DFT results

BaCu2Al (P63/mmc) by LDA (VWN) -> DOS near E<sub>F</sub> (about ±0.2 eV) 0.567 states/eV per atom